tetragonal Ti3Ge2 [P4/mbm, No. 127] by OFR2 → density of states within about 0.4 eV of the Fermi level 0.803 states/eV per atom
SiBi3O7 [P63], neutral Si vacancy, 44-atom cell by PBEsol → density of states within about 0.4 eV of the Fermi level 0.108 states/eV per atom
monoclinic Ni2TaTe3 [P21/m, No. 11] by LDA → density of states within about 0.4 eV of the Fermi level 0.570 states/eV per atom
orthorhombic In2Ag5Au [Pbam, No. 55], neutral vacant Au site (Va(Au)), 32-atom supercell by r²SCAN+D3(BJ)-ATM → density of states within about 0.4 eV of the Fermi level 0.286 states/eV per atom
6R-tantalum diselenide [R3m, No. 160] by r²SCAN → density of states within about 0.4 eV of the Fermi level 0.530 states/eV per atom
ZrCo3B2 [R-3m], W substituting for Zr (site 1 of 2), 1 in 6 by optB88-vdW → density of states within about 0.4 eV of the Fermi level 0.517 states/eV per atom
cubic Co4FeTa [F-43m, No. 216] by HSE06 → density of states within about 0.4 eV of the Fermi level 0.379 states/eV per atom, spin polarisation near the Fermi level -8.94 %, largest spin moment on one atom 3.263 μB
tetragonal VNb8 [I4/mmm, No. 139], W on the Nb site (W(Nb)) (14-fold site), with 12.5% tungsten by r²SCAN+SOC → density of states within about 0.4 eV of the Fermi level 1.257 states/eV per atom
CaTi2Ir2 [I4/mmm], neutral Ca vacancy, 25-atom cell by PBEsol → density of states within about 0.4 eV of the Fermi level 0.713 states/eV per atom
BiCu, Sb on the Bi site (Sb(Bi)) (11-fold site) in a sheet, 1 in every 16 substituted by PBEsol (remark: doubtful) → density of states within about 0.4 eV of the Fermi level 0.341 states/eV per atom
orthorhombic RhNiV2 [Cmcm, No. 63] by r²SCAN → density of states within about 0.4 eV of the Fermi level 1.013 states/eV per atom, energy of mixing from VRh and VNi in the Cmmm structure 12.30 meV/atom
cubic ZnCu7 [Fm-3m, No. 225], neutral Zn antisite on the Cu site (Zn(Cu)) (next to 10 Cu and 2 Zn), 32-atom supercell by PBEsol → density of states within about 0.4 eV of the Fermi level 0.285 states/eV per atom
orthorhombic Al2Pt3La [Cmcm, No. 63] by optB88-vdW → density of states within about 0.4 eV of the Fermi level 0.447 states/eV per atom
niobium disulfide, 2D sheet by GFN1-xTB (tight binding) → density of states within about 0.4 eV of the Fermi level 0.902 states/eV per atom
tetragonal Ni4PdPtFe6 [P4mm, No. 99] by mBEEF → density of states within about 0.4 eV of the Fermi level 0.644 states/eV per atom, spin polarisation near the Fermi level -53.91 %, largest spin moment on one atom 2.990 μB
monoclinic Nb2Zr4C3N3 [C2/m, No. 12], Hf on the Zr site (Hf(Zr)), 1 in every 12 substituted by HSE06 → density of states within about 0.4 eV of the Fermi level 0.209 states/eV per atom